At the PBE0@PBE level, a (100) film of RbC2N3 (about 9 Å thick) shows a CBM depth below vacuum of 1.0 eV. According to revPBE, the (11-20) rhombohedral RbCsI2 surface (space group R-3m) (8.1 Å thick film) has a CBM depth below vacuum of 1.0 eV. At the GGA-PBE level, the (11-20) CuPt-ordered Ga2AsSb surface (8.3 Å thick film) shows a CBM depth below vacuum of 3.7 eV. According to GGA-PBE, the (110) GaAs surface (18.3 Å thick film) has a CBM depth below vacuum of 4.2 eV. In experiments on the (110) surface of GaAs (F-43m), the electron affinity is 4.07 eV (single crystal, (110) face, photoelectric threshold minus gap). According to DFT-LDA, a 2D form of CdI2-type HfSe2 (N = 3 layers) has a CBM depth below vacuum of 5.3 eV. According to r²SCAN, the (11-20) N-phase NbNaO3 surface (5.5 Å thick film) has a CBM depth below vacuum of 2.3 eV. According to DFT-LDA, a 2D form of rhombohedral InTe (space group R3m) (N = 2 layers) (remark: doubtful) has a CBM depth below vacuum of 4.1 eV. According to rev-vdW-DF2, the (100) surface of InGaS2 (space group Pmn21) (3.8 Å film) has a CBM depth below vacuum of 4.4 eV. According to PBE+D3, the (001) monoclinic GeSiO4 surface (space group P21/c) (4.7 Å thick film) has a CBM depth below vacuum of 4.2 eV. At the PW91 level, the (0001) α-Al2O3 surface (8.8 Å thick film) shows a CBM depth below vacuum of 1.9 eV. As measured, Al2O3 (phase not stated) has an electron affinity of 1.92 eV. According to DFT-LDA, a 2D form of rhombohedral Bi2Se3 (space group R-3m) (layer number N = 1) has a CBM depth below vacuum of 5.1 eV. According to r²SCAN, the (11-20) rhombohedral In4NPAs2 surface (space group R3m) (4.1 Å thick film) has a CBM depth below vacuum of 3.7 eV. At the HSE06@PBE level, the (100) t-ZrO2 surface (7.2 Å thick film) shows a CBM depth below vacuum of 1.7 eV. In experiments on ZrO2 (phase not stated), the electron affinity is 2.5 eV. According to PBE+D3(BJ), the (11-20) rhombohedral ZnCdO2 surface (space group R3m) (3.4 Å thick film) has a CBM depth below vacuum of 3.9 eV. According to r²SCAN, the (11-20) surface of InGaAsSb (space group P3m1) (4.3 Å film) has a CBM depth below vacuum of 3.8 eV. At the GGA-PBE level, the point defect Se_{Br} in a sheet of LiO4Br (substituted fraction x = 1/4) shows a CBM depth below vacuum of 8.2 eV. At the HSE level, the (11-20) surface of Si2GeSn (space group R3m) (4.1 Å film, hydrogen-capped) shows a CBM depth below vacuum of 2.6 eV. At the PBE0@PBE level, the (100) tetragonal AlIn2As3 surface (space group I-4m2) (6.4 Å thick film) shows a CBM depth below vacuum of 4.1 eV. At the GGA-PBE level, a 2D form of rhombohedral CdCl2 (space group R-3m) (layer number N = 1) shows a CBM depth below vacuum of 4.0 eV. According to DFT-LDA, the (0001) surface of 4H-Ge (space group P63/mmc) (20.0 Å film, hydrogen-capped) has a CBM depth below vacuum of 3.5 eV. At the LAK level, the (001) surface plane of strontianite (SrCO3) (space group Pnma) (12.6 Å thick film) shows a CBM depth below vacuum of 0.4 eV. According to GGA-PBEsol, the (10-10) trigonal Sn3SeTe2 surface (space group P-3m1) (11.4 Å thick film) has a CBM depth below vacuum of 4.3 eV. According to HSE, the neutral point defect V_{Sb} in a sheet of BiSbSeTe2 (35-atom host supercell) (remark: doubtful) has a CBM depth below vacuum of 5.7 eV. According to PBE+D3(BJ), a sheet of In3GaSe4 (space group Pm) (2 layers) (remark: doubtful) has a CBM depth below vacuum of 4.7 eV.